Simulation summary

At the DD-RSH-CAM with spin-orbit coupling level, BeMgSe<sub>2</sub> (I-42d) shows a calculated DD-RSH-CAM direct–fundamental gap difference E<sub>g</sub>,dir − E<sub>g</sub> of 0.00 eV. According to r2SCAN, ordered Mg<sub>0.8</sub>Zn<sub>0.2</sub>S (I-4) has an atomic volume of 22 Å3/atom. At the a search for surface states (r2SCAN+rVV10) level, rock salt barium telluride shows a calculated in-gap extent of unoccupied surface states below the bulk CBM of 0.00 eV, a calculated intrusion of filled surface bands into the bulk gap of 0.05 eV and a calculated part of the energy gap E<sub>g</sub> taken up by surface states of 0.05 eV. According to r2SCAN+rVV10, Sn<sub>16</sub>Zn<sub>7</sub>Cd<sub>8</sub>AuSb<sub>32</sub> (P-4) has a bulk elastic modulus of 48 GPa. At the the study of doping limits (r2SCAN, against HSE06's band edges) level, InErO<sub>3</sub> (P6<sub>3</sub>cm) shows an n-type doping limit below the conduction band minimum of -0.99 eV and a VBM-referenced Fermi energy at the hole-doping limit of 0.93 eV. At the r2SCAN level, the (001) surface of Zr2TaSi2 (P4/mbm) (slab: large) shows a ΔE_H* (r2SCAN) of -1.25 eV, a ΔE_OH* (r2SCAN) of -2.868 eV and a r2SCAN adsorption energy of H relative to that of OH of 1.62 eV. According to r2SCAN, MgCa<sub>3</sub>Te<sub>4</sub> (Cmmm) has a calculated E<sub>g</sub> of 2.1 eV. According to HSE06, Zr<sub>3</sub>FeBa<sub>2</sub>F<sub>20</sub> (P1) has a calculated minimum direct band gap of 2.96 eV. According to r2SCAN, Zr16O31 (P1) (no spin) has a formation energy per atom of -3.7 eV/atom. At the r2SCAN level, PrAuGa2 (R-3m) shows a ρ of 9.75 g/cm3, an energy above the convex hull of competing phases of 139 meV per atom and a N(E<sub>F</sub>) of 0.52 per eV per atom. According to r2SCAN, MnRu16Si15 (Fm-3m) (remark: the magnetic order is undecided) has a maximum on-site magnetic moment of 3.77 μ_B, a spontaneous magnetization of 0.13 T and an abs(P(E<sub>F</sub>)) of 28 %. At the r2SCAN level, the (110) surface of Rb2NiO2 (I4/mmm) (remark: on (110), C next to Ni, H to Ni, O and Rb) shows a DFT-r2SCAN reaction barrier for CH<sub>4</sub> dissociation from the adsorbed molecular precursor of 1.70 eV, an activation barrier E<sub>a</sub> for dissociative adsorption of CH<sub>4</sub>(g) calculated with the r2SCAN functional of 1.58 eV and a transition-state energy E<sub>TS</sub> for dissociative adsorption of CH<sub>4</sub> (r²SCAN) of 1.58 eV. According to r2SCAN+rVV10, In<sub>2</sub>S<sub>5</sub> (C2/m) has a formation energy per atom of -0.4 eV/atom. According to LDA, Al<sub>6</sub>Tc (Cmcm) has a G-modulus of 72 GPa and a Young's modulus (Y) of 179 GPa. At the r2SCAN level, the (21-31) surface of Cd2SiO4 (R-3) shows a surface formation energy of 0.8 J m-2. According to the study of adsorption in HSE06 (starting from r2SCAN's structures), the (001) surface of NaCr3O8 (C2/m) has a ΔE<sub>ads</sub>(OH) at the HSE06 level of 2.64 eV.